formula & symmetry & system & theory & result & experiment \\
\hline
MgHfRuCu & No. 216 & - & PET-MAD-S 1.6 (machine-learned potential) & lowest ω_opt(Γ) (< 0 if imaginary) 153.7 1/cm & - \\
hexagonal niobium diboride & - & under biaxial strain of -0.8% in the (101̄0) plane & r²SCAN & calculated E_gap 0.00 eV & unstrained NbB2 (AlB2 type, P6/mmm): band gap = 0 eV (a metal, no gap) \\
Ti₆Al₂P & No. 189 & - & HISS & calculated E_gap 0.00 eV & - \\
SrZrCu2Zn2 & P-3m1 & - & r²SCAN & room-temperature resistivity 34.9 μΩ·cm & - \\
ZrPt5Sb & P4/mmm & - & PET-MAD-S 1.6 (machine-learned potential) & formation enthalpy -0.77 eV per atom & - \\
NbW₃Ti₂C₃ & No. 156 & lattice fixed to that of NbW₃Mo₂C₃ & r²SCAN & 300 K lattice-scattering resistivity in the basal plane 31.07 μΩ·cm; phonon-limited electrical resistivity ρc at 300 K 31.53 μΩ·cm; electron-phonon mass enhancement parameter λ 0.353; average distance an electron travels between collisions at 300 K 6.998 nm & - \\
Y2Rh2In & Immm & - & HISS & average volume per atom 21.1 Å³/atom & - \\
LaFe2Al & R-3m & - & GGA-PBEsol & calculated E_gap 0.00 eV & - \\
A15 Nb₃Ir & - & - & rev-vdW-DF2 & average DOS within approximately ±0.4 eV of the Fermi level 0.796 states/eV per atom & - \\
Ba₂ScNaO₄ & No. 123 & - & SCAN+rVV10 & orientationally averaged effective hole mass (harmonic average) 0.868 m_0 & - \\
Y4CS2 & Cmmm & - & HSE06 & formation enthalpy -1.51 eV per atom & - \\
LaRu₂B₂ & No. 139 & - & PBEsol+DMFT & largest persistent d-electron local moment in the paramagnet 0.073 Bohr magnetons; maximum short-time (τ = 0) d-shell moment 1.485 Bohr magnetons; effective mass enhancement 1.071 & - \\